Task: estimate the r2SCAN result for rhombohedral Cr₂S₃ (R3̄) (remark: not the ground state; doubtful: it includes the strain energy of another functional's geometry).
Answer: formation energy -1.03 eV/atom
In experiments on Cr2S3 (phase not stated), the formation enthalpy is -432.3 kJ/mol (298.15 K).

Q: What does RPBE give for HfGe3O8 (C2/m) (remark: doubtful: it includes the strain energy of another functional's geometry)?
A: The formation energy is -1.81 eV/atom.